Simulation summary

| formula | symmetry | system | method | remark | hole effective mass (harmonic mean over directions) [mₑ] |
|---|---|---|---|---|---|
| C2F6Hg2O6S2 | P-1 | external pressure of 3 GPa | r²SCAN+D3(BJ) | doubtful | 5.828 |
| Kr | Im-3m | - | HSE06+D3 | doubtful | 2.877 |
| Al7NP6 | R3m | constrained to the Ga7NP6 lattice | PBEsol | - | 0.389 |
| CTe2 | Pbcn | at 1 GPa | GLLB-SC | - | 0.295 |